Compound & System & Theory & Remark & Result \\
\hline
initially bare amorphous HfO2, with O replaced by 2 Cl at 5.0 per nm² & recoil ejection of HfCl4 from the surface, HfCl4 (bridging ligands included) kicked normal to and out of the surface, 1 Hf-O, 1 Hf-Cl and 1 Cl-Hf bonds to the surface, Hf lying 1.94 Å below the top atom, 1.19 nm² lateral cell, 0 K & HSE06 on r2SCAN geometries & not checked against measurements; a learned potential made the glass & energy to remove a neutral HfCl4 fragment to infinity without any relaxation 3.54 eV \\
initially bare α-Al2O3(0001), then modified (added HCl: 0.7 per nm²) & recoil ejection of Cl from the surface, Cl recoil perpendicular to and away from the surface, outermost site, 1 Cl–Al surface bond, cell area 1.37 nm², 0 K & RPBE on r2SCAN geometries & not checked against measurements & unrelaxed binding energy of Cl (cost of removal as a neutral atom, all atoms fixed) 5.28 eV \\
rearranged form of amorphous SiO2 with free OH, then modified (added HCl: 2.8 per nm²) & recoil ejection of HCl from the surface, kick along the outward normal to the group HCl as a whole, which has no covalent bonds to the surface and whose Cl lies 1.35 Å below the highest atom, 1.45 nm² cell at 0 K & DFT-r2SCAN & not checked against measurements; a learned potential made the glass & energy to remove a neutral HCl fragment to infinity without any relaxation 0.71 eV \\
(100) face of silicon, 2×1 reconstructed and covered with one hydrogen per dimer atom, after gaining 5.1 HF units per square nanometer & recoil ejection of SiF3 from the surface, surface-normal impulse toward the vacuum on all of SiF3, linked to the slab by 1 Si–Si bond, its Si located 1.48 Å below the uppermost atom, 1.18 nm² cell at 0 K & DFT-r2SCAN & this method missed its lab check on differences between elements' cohesive energies & energy to remove a neutral SiF3 fragment to infinity without any relaxation 3.24 eV \\
2×1-reconstructed Si0.5Ge0.5(100) with one H on each dimer atom, modified by H-to-F replacement at 4.9 per nm² & recoil ejection of F from the surface, F recoil perpendicular to and away from the surface, outermost site, 1 F–Si surface bond, cell area 1.22 nm², 0 K & DFT-r2SCAN & not checked against measurements & unrelaxed binding energy of F (cost of removal as a neutral atom, all atoms fixed) 6.71 eV \\
initially bare Al(111), then modified (added O: 1.2 per nm²) & recoil ejection of AlO from the surface, kick along the outward normal to the group AlO as a whole with ligands that it shared with its neighbours, which has 9 Al-Al and 2 O-Al bonds to the surface and whose Al lies 0.76 Å below the highest atom, 0.83 nm² cell at 0 K & RPBE on r2SCAN geometries & the same calculation in r2SCAN missed its lab check on differences between elements' cohesive energies & energy to remove a neutral AlO fragment to infinity without any relaxation 5.53 eV \\
initially adsorbate-free TiN(100) slab with F added at an areal density of 8.4 nm⁻² & recoil ejection of TiF from the surface, outward momentum normal to the surface imparted to the entire TiF moiety, attached via 5 Ti–N bonds with its Ti lying 1.77 Å beneath the topmost atom, 0.71 nm² simulation cell, 0 K & DFT-r2SCAN & not checked against measurements & energy to remove a neutral TiF fragment to infinity without any relaxation 8.25 eV \\
clean (100) surface of TiC & recoil ejection of Ti from the surface, T = 0 K, cell area A = 0.75 nm², outward recoil ⊥ surface, Ti bound to 5 substrate C atoms, height −0.10 Å relative to the topmost atom & r2SCAN+rVV10 on r2SCAN geometries & not checked against measurements; the free atom's calculated spin isn't the real one's & unrelaxed binding energy of Ti (cost of removal as a neutral atom, all atoms fixed) 13.73 eV \\
bare GaP(110) & recoil ejection of Ga from the surface, kick along the outward normal to the Ga atom, which has 3 Ga-P bonds to the surface and lies 0.60 Å below the highest atom, 1.25 nm² cell at 0 K & RPBE on r2SCAN geometries & not checked against measurements & unrelaxed binding energy of Ga (cost of removal as a neutral atom, all atoms fixed) 5.53 eV \\